| Compound | System | Theory | Remark | Result |
|---|---|---|---|---|
| P21/c Hf0.5Zr0.5O2 with 3.12% of the cations replaced by Sr and 6.25% by Ta | zero stress, one Zr15Hf14Ta2SrO64 special quasirandom structure (SQS) | DFT (r2SCAN) | - | mean static k value at fixed strain 19.7; lowest principal low-frequency permittivity at constant strain, electronic plus ionic 15.9; ε_2^S (static, ε_1^S ≤ ε_2^S ≤ ε_3^S, principal values) 20.7; highest principal static relative permittivity at constant strain 22.5 |
| gas-phase dissociative ionization e⁻ + MnCp(CO)2(NH3) → Mn(CO)2(NH3) + Cp⁺ + 2 e⁻ | - | ωB97M-V//ωB97X-D3(BJ) | not checked against measurements; the double hybrid and the other functionals disagree; spin-contaminated | E_th (thermochemical, 0 K) 12.20 eV |